{"formula": "monoclinic hafnia", "case": "defect pair of an O vacancy defect and a Nb-for-Hf substitution (VO–NbHf), charge +2, spin 1/2, on the O site with 3 Hf at a mean 2.08 Å, about C1 symmetry, nucleus: Hf with 7 O at 2.04 to 2.27 Å, 3.42 Å from the atom with the most spin", "xc": "DD-PBE0 on HSE06 geometries", "remark": "hardly checked against measurements for such a metal; the isotropic part lacks core polarization", "isotropic hyperfine coupling constant of ¹⁷⁷Hf [MHz]": 11.5, "¹⁷⁷Hf anisotropic hyperfine parameter b (A∥ = a + 2b) [MHz]": 0.45}